According to r2SCAN+rVV10 and r2SCAN, SnSe2 (I-42d) (remark: signs depend on the cell's orientation) has a piezoelectric charge coefficient d14 of 0.0 pC/N and a piezoelectric charge coefficient d36 of 15.9 pC/N.
At the r²SCAN level, the cerium hafnium oxide CeHf3O8 (#1) (remark: signs depend on the cell's orientation) shows a piezoelectric charge coefficient d31 of -1.0 pC/N, a piezoelectric charge coefficient d32 of 0.3 pC/N, a piezoelectric charge coefficient d33 of 3.2 pC/N, a piezoelectric charge coefficient d34 of -0.4 pC/N, a piezoelectric charge coefficient d35 of 0.1 pC/N and a piezoelectric charge coefficient d36 of 6.0 pC/N.
According to r2SCAN+U and HSE06, the strontium iron ruthenium oxide SrFeRuO6 (#149) (remark: signs depend on the cell's orientation) has a piezoelectric charge coefficient d14 of -2.6 pC/N and a piezoelectric charge coefficient d22 of 0.5 pC/N.
At the r²SCAN level, TaN (I41md) (remark: signs depend on the cell's orientation) shows a piezoelectric charge coefficient d15 of -0.2 pC/N, a piezoelectric charge coefficient d31 of 1.0 pC/N and a piezoelectric charge coefficient d33 of -2.5 pC/N.
At the r²SCAN level, α-lead(II) orthovanadate (remark: signs depend on the cell's orientation) shows a piezoelectric charge coefficient d14 of 15.8 pC/N, a piezoelectric charge coefficient d16 of -38.1 pC/N, a piezoelectric charge coefficient d21 of -10.4 pC/N, a piezoelectric charge coefficient d22 of -31.2 pC/N, a piezoelectric charge coefficient d23 of 3.4 pC/N and a piezoelectric charge coefficient d25 of -8.5 pC/N.
At the r²SCAN level, the magnesium cadmium oxide Mg2CdO3 (#9) (remark: signs depend on the cell's orientation) shows a piezoelectric charge coefficient d31 of 3.3 pC/N, a piezoelectric charge coefficient d32 of 3.6 pC/N, a piezoelectric charge coefficient d33 of -7.4 pC/N and a piezoelectric charge coefficient d35 of -1.2 pC/N.
At the r2SCAN+rVV10 and r2SCAN level, Mg2CdZnSe4 (I-42m) (remark: signs depend on the cell's orientation) shows a piezoelectric charge coefficient d14 of -7.2 pC/N and a piezoelectric charge coefficient d36 of -7.7 pC/N.
At the r²SCAN level, ordered ZnSe0.25S0.75 (#160) (remark: signs depend on the cell's orientation) shows a piezoelectric charge coefficient d15 of -1.1 pC/N, a piezoelectric charge coefficient d22 of 0.7 pC/N, a piezoelectric charge coefficient d31 of -0.5 pC/N and a piezoelectric charge coefficient d33 of 1.2 pC/N.
At the r2SCAN+rVV10 and r2SCAN level, the indium selenide InSe3 (#1) (remark: signs depend on the cell's orientation) shows a piezoelectric charge coefficient d31 of 2.7 pC/N, a piezoelectric charge coefficient d32 of 0.8 pC/N, a piezoelectric charge coefficient d33 of -5.1 pC/N, a piezoelectric charge coefficient d34 of -66.1 pC/N, a piezoelectric charge coefficient d35 of -6.2 pC/N and a piezoelectric charge coefficient d36 of 2.5 pC/N.
According to r2SCAN+U and HSE06, the magnesium hafnium vanadium oxide MgHfV2O6 (#1) (remark: signs depend on the cell's orientation) has a piezoelectric charge coefficient d21 of 1.2 pC/N, a piezoelectric charge coefficient d22 of -1.3 pC/N, a piezoelectric charge coefficient d23 of 0.3 pC/N, a piezoelectric charge coefficient d24 of 4.0 pC/N, a piezoelectric charge coefficient d25 of -1.5 pC/N and a piezoelectric charge coefficient d26 of 2.4 pC/N.
According to r2SCAN+rVV10 and r2SCAN, Cd5TeS4 (I-4m2) (remark: signs depend on the cell's orientation) has a piezoelectric charge coefficient d15 of -11.4 pC/N and a piezoelectric charge coefficient d31 of -5.8 pC/N.
At the r2SCAN+rVV10 and r2SCAN level, Ag2BaS3SeSn (#1) (remark: signs depend on the cell's orientation) shows a piezoelectric charge coefficient d31 of 2.6 pC/N, a piezoelectric charge coefficient d32 of -1.1 pC/N, a piezoelectric charge coefficient d33 of -1.4 pC/N, a piezoelectric charge coefficient d34 of -0.7 pC/N, a piezoelectric charge coefficient d35 of -7.1 pC/N and a piezoelectric charge coefficient d36 of 6.0 pC/N.